- InN(000-1) surface with hydrogen adatoms, reaction NH2(g) + H* → NH3(g) (abstraction by a radical) at a surface N atom, H-covered to 0.75 monolayer, 1.30 nm² periodic surface cell: transition-state theory on rev-vdW-DF2//r2SCAN+rVV10 (remark: r2SCAN+rVV10 missed its lab check on barriers; the barrier may be largely the molecule's release from another site) log10 of the rate of crossing the barrier in s⁻¹ (from the gas at 1 Torr, per free site, 550 °C) 4.9, log10 of the rate of crossing the barrier in s⁻¹ (from the gas at 1 Torr, per free site, 700 °C) 4.8, log10 of the rate constant of crossing the barrier in s⁻¹ (from the adsorbed state, 400 °C) 10.8, log10 of the rate constant of crossing the barrier in s⁻¹ (from the adsorbed state, 550 °C) 11.3, log10 of the rate constant of crossing the barrier in s⁻¹ (from the adsorbed state, 700 °C) 11.6
- Σ5 (310)[001] symmetric tilt coincidence-site-lattice boundary in CsCl-type RhAl with Zn occupying the Rh site, on the Rh site under the strongest compression, 1 solute/0.84 nm²: DFT-r2SCAN (remark: not checked against measurements) segregation energy from a substitutional site in bulk RhAl (negative if bound) -0.28 eV
- non-crystalline In–Ga–Zn oxide with [In]:[Ga]:[Zn] = 10:1:1, O atom (bonded to 4 In at 2.09 to 2.21 Å), pristine, quenched model 6: DFT-r2SCAN (remark: such values missed their lab check; a learned potential made the glass) quadrupole coupling C_Q of ¹⁷O 2.08 MHz, field-gradient asymmetry η 0.77
- bare Al(111), W atom (in F5W; bonded to 5 F, and to Al of the surface) of the adsorbed product of the step WF6 → WF5* + F*, coverage 0.91 per nm²: r2SCAN on r2SCAN+rVV10 geometries (remark: the product may have lower forms) Bader charge of W (ground state) 0.92 e, Bader charge of W (with the core hole, counting its charge) 0.65 e, adsorbate's gain of Bader electrons with the core hole (which overstates the charge transfer) 1.16
- ordered Hf0.5Zr0.5O2 (Pc), (W_{Hf} + C_{O}) complex, C1-symmetry defect of charge -2 at a 4-fold coordinated oxygen site, polar orthorhombic structure with alternating (001) layers of hafnium and zirconium: DFT-r2SCAN bond length C-W (at the defect) 1.869 Å, net spin moment 0 μB
- initially clean m-ZrO2(001) with 2.8 HCl/nm² adsorbed (rearranged structure), reaction HCl(g) → HCl(surface, split or whole), periodic surface cell, 1.07 nm² in area: HSE06//r2SCAN+rVV10 (remark: not checked against measurements; a rebuilt layer, which a real surface needn't reach) mean reaction energy (from zero up to this coverage) -1.76 eV, mean reaction energy (from 0.9 per nm² up to this coverage) -1.43 eV
- wurtzite-type Al0.67Sc0.33N(0001) capacitor with Ti-terminated TiN(111) electrodes at zero bias, 8 cation planes thick, ordered alloy with zigzag chains of the rarer cation, rock-salt TiN strained to fit the film, single domain, with Si in place of all the outermost cations at its top interface, polarized away from the top interface: PBEsol with a finer k-mesh on r2SCAN+rVV10 geometries (remark: the same calculation in HSE06 missed its lab check; the electrode is strained by up to 5.6%; an interface reacted; carriers spilled into the film in r2SCAN+rVV10, so barriers and fields reflect a pinned band edge, not the interface) electron barrier (interface that the polarization points away from) -0.46 eV, electron barrier (interface that the polarization points toward) 1.63 eV, hole barrier (interface that the polarization points away from) 3.50 eV, hole barrier (interface that the polarization points toward) 1.41 eV
- a Ga vacancy near the interface of Al2O3 on Ga-terminated GaAs(001), 0.1 Å into the GaAs from interface 1, the upper cation-terminated (001) face of GaAs against Al2O3, at a site bonded to 2 As + 3 O, Fermi level at the VBM of GaAs, against α-Ga: DFT-HSE06 (remark: one site in one model; includes a wider rearrangement of the stack; the defect moves or rebonds away from this site; not converged with the cell's size; a hybrid's energy for a metal is a doubtful reference; not checked against measurements) formation energy (charge +1) 2.59 eV
- amorphous InZnO_x (In/Zn = 2/1), O atom (bonded to 2 In and 2 Zn; 3.66 Å from the defect) at interstitial H (charge -1; as H on metal; nearest metals Zn at 1.7 Å, In at 2.1 Å, In at 2.2 Å, In at 3.0 Å and In at 3.0 Å): LAK on r2SCAN geometries (remark: such values missed their lab check; a learned potential made the glass; usually not the lowest form at this charge) quadrupole coupling C_Q of ¹⁷O -2.37 MHz
- AlCl2(H2O)–NH2 + H3O⁺(aq) (Al–N acid hydrolysis, AlN cluster model), with 3 extra water molecules treated explicitly, 1 mol L⁻¹ etchant, via hydrolysis: LC-ωPBE-D3(BJ)/SMD//B3LYP-D4 (remark: this method missed its lab check; the change with temperature is unreliable; the metal has fewer neighbors than in many solids, so may react far more easily than its film; the metal may hold too few waters; ωB97M-V's barriers on metals are below measured ones) log10 of the Eyring rate per bond in s⁻¹ (80 °C, 1 mol/L of etchant) 4.0, log10 of the Eyring rate per bond in s⁻¹ (160 °C, 1 mol/L of etchant) 4.5
- polar o-phase (Pca21) ZrO2 (010) film with 6 layers of metal ions and vacuum on both sides, 2×1 surface cell, polar axis c, bare, 1 La on the Zr sublattice and 1 interstitial H per 54 Å² cell, dopants one cation layer beneath the surface: one-shot HSE06 on r2SCAN+rVV10 orbitals and geometries (remark: the same calculation in r2SCAN+rVV10 missed its lab check; the doped film is only metastable with the dopants in the middle) segregation energy from the film's middle (negative if favorable) -0.688 eV per La
- bare rutile SnO2(110), etch step CCl4(g) → CCl3 (near the surface, with no covalent bond to it) + Cl (on 1 Sn), where the CCl3 is held as a cation (CCl4 breaking its C-Cl bond), 1.29 nm² cell: r2SCAN+rVV10 (remark: not checked against measurements; sensitive to the slab's thickness; the product is barely a minimum) reverse barrier 0.00 eV